DFT results

We ran HSE06 on W on Ga's site in zinc-blende GaP in F-43m (charge +1, spin 1, about Td symmetry, nucleus: P with 4 Ga at 2.35 to 2.37 Å, 5.94 Å from the atom with the most spin, mean of 12 alike) and found that its net spin on the atom (in its Voronoi cell) is 0.004 electrons and its net p spin on the atom (in its PAW sphere) is 0.002 electrons.

When the Ta–Al complex (TaHf–AlHf) in orthorhombic HfO₂ in Pca2₁ (in its lowest form at each charge) is calculated with HSE06 (remark: the supercell may bias an open shell's anisotropy; not checked against measurements), the change in formation energy at a hydrostatic volume change of -1.5% (charge +1, Fermi level at the valence band top) is -129 meV, the change in formation energy at a hydrostatic volume change of +1.5% (charge +1, Fermi level at the valence band top) is 97 meV, the change in formation energy at -2% biaxial strain in the (001) plane (charge +1, Fermi level at the valence band top) is -292 meV, the change in formation energy at +2% biaxial strain in the (001) plane (charge +1, Fermi level at the valence band top) is 81 meV, the change in formation energy at -1% strain under uniaxial stress along [100] (charge +1, Fermi level at the valence band top) is -5 meV and the change in formation energy at +1% strain under uniaxial stress along [100] (charge +1, Fermi level at the valence band top) is -24 meV.

When a Si vacancy close to the SiO₂/strained Si₀.₇₅Ge₀.₂₅(001) interface (in-plane lattice constant of Si) (3.5 Å into the Si0.75Ge0.25 from interface 1, at a site bonded to 1 Ge + 3 Si) is calculated with HSE06 (remark: one site in one model), the net spin moment (charge state 0) is 0.00 μB and the shortest distance across the vacancy, Si-Ge (charge state 0) is 2.65 Å.

When the band of the O-H stretch of weakly hydrogen-bonded OH bonded to Si (the lower in wavenumber of 2 such; 2 modes per cell) at the reacting site before the step O-H* + Mo(NtBu)2(NMe2)2 → O-Mo(NtBu)2(NMe2)* + HNMe2 on α-cristobalite SiO2(101) with 4.9 single silanols per nm² (1.6 nm² cell) is calculated with PBEsol, the mean length of the stretching bonds is 0.985 Å.

We ran HSE06 on r2SCAN geometries on an O atom (bonded to 3 In; 3.73 Å from the defect) at interstitial H (charge -1; as a hydroxyl; nearest metals In at 2.3 Å, Zn at 2.4 Å, In at 2.5 Å, In at 2.7 Å and In at 2.9 Å) in amorphous InGaZnO_x (In/Ga/Zn molar ratio 10/1/1) (remark: such values missed their lab check; a learned potential made the glass; it may ionize in a larger cell; metals trap two of the electrons, and in HSE06 such forms are almost never as stable as charge +1; includes a lasting rearrangement of the glass) and found that its quadrupole coupling C_Q of ¹⁷O is 5.55 MHz.

When the band of the antisymmetric Ta-Cl stretch of Cl bonded to Mo and Ta (mixed with the symmetric Mo-Cl stretch of Cl bonded to three Mo; one mode per cell) at the reacting site after the step TaCl5 → TaCl4* + Cl* on clean Mo(110) surface (1.1 nm² cell) is calculated with rev-vdW-DF2 (remark: not checked against measurements; the product may have lower forms), the infrared intensity (per cell, field normal to the surface) is 1.1 km/mol.

When gaseous IrCp(NCMe) (name: (acetonitrile)(cyclopentadienyl)iridium) is calculated with ωB97M-V//ωB97X-D3(BJ), the change in the cation's energy on relaxing from the neutral's geometry (the cation is rearranged) is -0.91 eV and the change in the anion's energy on relaxing from the neutral's geometry is -0.30 eV.

We ran optB86b-vdW on r2SCAN geometries on vacancy-assisted Bi migration in cubic Mo₃Al in Pm-3n (on Mo's site, paired with a vacancy of Mo, rich limits set by the pure elements or spontaneous vacancies, ignoring other compounds) (remark: the same calculation in r2SCAN missed its lab check; an upper bound; diffusion in real samples may be far faster) and found that its activation energy of diffusion with equilibrium vacancies (Mo-rich) is 5.15 eV and its activation energy of diffusion with equilibrium vacancies (Al-rich) is 4.85 eV.

We ran DD-r2SCAN on Ag on Sn's site in rutile SnO2 in P42/mnm (net spin 0 μB at charge +1 and 1 μB at charge 0) (remark: a lower electronic state was found; from an extrapolated curve; such barriers missed their lab check, and real ones can be far lower) and found that its classical capture barrier from the configuration-coordinate curves (electron capture at charge +1) is 1.10 eV.

When dissociation of adsorbed SiH₂Cl₂ into adsorbed SiHCl₂ and adsorbed H on Ni-terminated δ-Ni₂Si(100), axes ordered b < a < c, at a CO precoverage of 5.7 nm⁻² (1.05 nm² cell) is calculated with r2SCAN+rVV10//rev-vdW-DF2 (remark: the same calculation in rev-vdW-DF2 missed its lab check on clean surfaces' barriers; the layer rearranges into a higher form than its reference, and a lower one may exist; an adsorbed state may be short-lived), the activation barrier from the adsorbed reactant is 0.04 eV.

We ran HISS on a dangling bond on a Ge atom bonded to three O, with F added, near the interface of GeO₂ on Ge(110) (2.0 Å into the amorphous GeO2 from interface 2) (remark: one site in one model; the site was built around H, so may be tight; a lower structure may be missing; not checked against measurements) and found that its passivation reaction energy (negative if exothermic) exchanging atoms with F2 molecules (Fermi level at mid-gap of Ge) is -4.58 eV and its passivation reaction energy (negative if exothermic) from HF, releasing 1/2 H2 (Fermi level at mid-gap of Ge) is -1.54 eV.

We ran r²SCAN on a Fe substitutional on Ti (FeTi) in cubic TiC in Fm-3m (remark: not checked against measurements) and found that its solution energy (against bulk Fe and bulk Ti) is 3.88 eV.

We ran TASK on oxygen vacancy with incorporated nitrogen near the interface between amorphous Al₂O₃ and the amorphous InGa₃Zn₂O₈ beneath it (0.4 Å into the amorphous Al2O3 from interface 2) (remark: one site in one model; shallow levels aren't counted; the defect moves or rebonds away from this site; includes a wider rearrangement of the stack; a more oxidized form may be more stable) and found that its stable charge with the Fermi level at the VBM of amorphous InGa3Zn2O8 is 5 e.

When the Ti–C complex (TiSi–CSi) in β-Si₃N₄ (in its lowest form at each charge) is calculated with r²SCAN (remark: not checked against measurements), the relaxation volume (charge 0) is -4.2 Å³, the slope of the formation energy with tensile biaxial strain in the (001) plane (charge 0) is 133 meV/%, the slope of the formation energy with tensile strain under uniaxial stress along [100] (charge 0, minimum over orientations) is -42 meV/% and the slope of the formation energy with tensile strain under uniaxial stress along [100] (charge 0, maximum over orientations) is 82 meV/%.

We ran ωB97M-V/C-PCM//B3LYP-D4 on the splitting of Si(OSiH₃)(OH)F-OSiH₃ (model cluster for SiO₂) at its Si–O bond by aqueous HF with two etchant molecules taking part (3 further explicit waters, etchant at 1 mol/L, its parts already together, associative path) (remark: this method missed its lab check) and found that its Gibbs energy of the product complex relative to the separated reactants (25 °C) is 25.8 kJ/mol.

When the aqueous cleavage of the Si-Si bond of Si(SiH3)(OH)2-SiH3 (a cluster model of silicon) by HF2⁻ (1 further explicit water, etchant at 1 mol/L, associative path) is calculated with r2SCAN-D4/SMD//B3LYP-D4 (remark: this method missed its lab check; the vibrations don't confirm a saddle; with so few waters the separated reactants lie too high, so the etchant seems too reactive), the Gibbs energy of the first transition state relative to the separated reactants (Si-F forms, 25 °C) is 39.4 kJ/mol.

When the reaction Nb-O + HF → Nb-F + H-O of one molecule with one Nb-O bond in non-crystalline Nb₂O₅ (at one 2 Å bond picked as typical, with the attacked Nb bonded to 6 O, and the leaving O to 2 Nb at an angle of 163° to the bond) is calculated with transition-state theory on r2SCAN+rVV10 (remark: not checked against measurements; a learned potential made the glass; other bonds change too; the search is unsure in glasses with a metal; the attacked bond doesn't fully break; no tunnelling or back reaction), the log10 of the rate per bond in s⁻¹ (in equilibrium with the gas at 1 bar, 400 °C) is 3.9 and the log10 of the rate per bond in s⁻¹ (in equilibrium with the gas at 1 bar, 900 °C) is 4.6.

When the reaction Ti(CH3CH(CH3)O)3* → Ti(CH3CH(CH3)O)2* + CH3CH(CH3)O* on Si/Ti-terminated Ti5Si3(0001) is calculated with optB88-vdW//rev-vdW-DF2 (remark: the same calculation in rev-vdW-DF2 missed its lab check; the program warned about an electronic state), the activation barrier from the adsorbed reactant is 0.62 eV.

We ran HSE06 on a Si atom (bonded to 3 O at 1.61 to 1.66 Å and 1 Si at 2.50 Å; 1.2 Å from the defect's centre; 2.5 Å into the amorphous SiO2 from the Si0.5Ge0.5/SiO2 interface at the channel's upper face) at an O vacancy (charge 0; 2.3 Å into the amorphous SiO2 from the Si0.5Ge0.5/SiO2 interface at the channel's upper face) in a stack of HfO₂/SiO₂ bilayer on (001)-oriented Si₀.₅Ge₀.₅ epitaxially strained to the Si lattice (remark: one small model of the interface; the alloy is an ordered stand-in) and found that its intrinsic-atomic-orbital (IAO) charge of Si (ground state) is 1.39 e.

We ran PBEsol on HSE06 geometries on a Ga dangling bond (backed by three N) (charge +1; 1.2 Å into the GaN from the interface at the Ga face (0001) of GaN; nearest its centre are Ga at 0.0 Å, N at 1.9 Å and N at 1.9 Å) in a stack of Al₂SiO₅/GaN(0001) interface (remark: atoms' shifts narrowly missed their lab check; one small model of the interface) and found that its initial-state Ga 2p binding-energy shift caused by the defect (one atom 0.0 Å from the defect's centre) is 1.60 eV, its initial-state N 1s binding-energy shift caused by the defect (one atom 1.9 Å from the defect's centre, the 3rd highest in value of 3 sorts there) is 0.72 eV, its initial-state N 1s binding-energy shift caused by the defect (one atom 1.9 Å from the defect's centre, the 2nd highest in value of 3 sorts there) is 0.88 eV, its initial-state N 1s binding-energy shift caused by the defect (one atom 1.9 Å from the defect's centre, the highest in value of 3 sorts there) is 1.05 eV, its initial-state N 1s binding-energy shift caused by the defect (one atom 2.9 Å from the defect's centre) is 0.58 eV and its initial-state Ga 2p binding-energy shift caused by the defect (one atom 3.0 Å from the defect's centre, the 3rd highest in value of 3 sorts there) is 0.52 eV.

When the vacancy–Zr complex (VO–ZrY) in cubic Y₂O₃ in Ia-3 (in its lowest form at each charge) is calculated with HSEsol (remark: the supercell may bias an open shell's anisotropy; not checked against measurements), the slope of the formation energy with tensile biaxial strain in the (001) plane (charge 0, minimum over orientations) is 22 meV/%, the slope of the formation energy with tensile biaxial strain in the (001) plane (charge 0, maximum over orientations) is 35 meV/%, the slope of the formation energy with tensile strain under uniaxial stress along [110] (charge 0, minimum over orientations) is -8 meV/% and the slope of the formation energy with tensile strain under uniaxial stress along [110] (charge 0, maximum over orientations) is 37 meV/%.

We ran r2SCAN+rVV10 on the band of the Ti-Cl stretch of Cl bonded to Ti (one mode per cell) at the reacting site before the step TiCl3* → TiCl2* + Cl* (earlier: TiCl4 dissociates at its bond to Cl) on clean Rh(111) surface (1.0 nm² cell) (remark: such values missed their lab check in r2SCAN+rVV10) and found that its harmonic wavenumber is 439 cm-1.

We ran HSEsol on F on O's site next to Mg on Al's site in rhombohedral LaAlO3 in R-3c (in its lowest form at each charge) (remark: not checked against measurements) and found that its transition level above valence band (+1/0) is 0.18 eV.

When aqueous [Ir(C3H4N2)(H2O)5]³⁺ (octahedral, singlet, ligand bound by 1 ring N, protonated at ring N; ligand, in any protonation state: imidazole) is calculated with B3LYP-D4/C-PCM with no outer waters, the highest harmonic wavenumber is 3768 cm-1.